DFT results

L10 NiPd / r2SCAN+SOC / density of states within about 0.2 eV of the Fermi level: 1.264 states/eV per atom / largest spin moment on one atom: 0.912 μB / largest orbital moment on one atom, in size: 0.080 μB
CaLaNi2As2 (space group P-3m1) / DFT-HSE06 / density of states within about 0.2 eV of the Fermi level: 0.222 states/eV per atom